Computed values

MGGAC predicts that the manganese gallium silicide Mn2Ga2Si in P-3m1, trigonal (-3% biaxial strain parallel to (0001)) has a net spin moment of 0.90 μ_B/atom. DFT-HSE06 gives the copper ruthenium bromide CuRuBr6 in C2/m, monoclinic a net spin moment of 0.37 μ_B/atom. DFT-r2SCAN gives FePdNi in Amm2 a net spin moment of 1.37 μ_B/atom. DFT-r2SCAN gives CoPtAg2Al4 in P4mm (remark: doubtful: the run may have ended in a false, metastable or unconverged electronic or spin state) a net spin moment of 0.00 μ_B/atom.